First-principles data

Task: estimate the DFT-r2SCAN result for Sc2ZrO5 in Cmcm.
Answer: density 4.01 g cm⁻³, decomposition energy (negative if stable) 20 meV atom⁻¹ and energy of cohesion 7.29 eV per atom

Q: What does DFT-r2SCAN give for Y3AlO6 in Cmc21?
A: The density is 4.96 g cm⁻³, the decomposition energy (negative if stable) is 15 meV atom⁻¹ and the energy of cohesion is 7.04 eV per atom.